ZB gallium monoarsenide, N(As)–Ga(As), charge 0, spin 1, about Cs symmetry by r2SCAN on HSE06 geometries (remark: the ground state is unsure) => net spin magnetization summed over all As sites 0.72 electrons, net spin magnetization summed over all Ga sites 1.28 electrons, net spin magnetization summed over all N sites 0.00 electrons